HSE12 run on tetragonal CoNb2O6 (cobalt niobate) (P4_2/mnm, No. 136) finished: calculated VBM–CBM gap = 3.77 eV
GW (G₀W₀@r²SCAN) run on trigonal LaAuSeSO8 (P3m1, No. 156) finished: calculated VBM–CBM gap = 4.07 eV
HSE06 run on hexagonal MgZnSSe (P6_3mc, No. 186) finished: calculated VBM–CBM gap = 3.11 eV
BLYP run on tetragonal Mn4PtPd2Ni3 (P4mm, No. 99) finished: calculated VBM–CBM gap = 0.00 eV